## HP-rubidium triborate
DFT-r2SCAN results
electronic permittivity by r2SCAN: 2.59

## CsRbO in R3m
DFT-r2SCAN results
electronic permittivity by r2SCAN: 3.74